LiIrS₂ in R3̄m, #166
functional: vdW-DF-cx
formation energy per atom: -0.82 eV/atom

AlB7N8 in P3m1, -1% biaxial strain in the (0001) plane
functional: mBJ
theoretical lowest direct band-gap energy E_dir: 5.628 eV

wurtzite CdO, +1% uniaxial deformation along [11̄00]
functional: SOGGA
lowest zone-center optical phonon frequency (negative if imaginary): 55.01 cm^-1

Rb₂AuCuSe₂ in C2/m, #12
functional: r2SCAN
theoretical band-gap energy: 1.68 eV

SnSi₇C₈ in P4̄m2, #115
functional: TASK
remark: doubtful
hole effective mass (harmonic mean over directions): 0.822 m_0

NaYOsH₆ in F4̄3m, #216
functional: PBEsol
remark: without LO-TO splitting
highest Γ-point phonon frequency: 1954 cm^-1

ScInS3 in P21/m
functional: PET-OMat-S+D3(BJ) (machine-learned potential)
formation energy per atom: -1.29 eV/atom

Ti₆NbMo₂Ni₃ in Cmmm, #65
functional: r2SCAN+rVV10
formation energy per atom: -0.22 eV/atom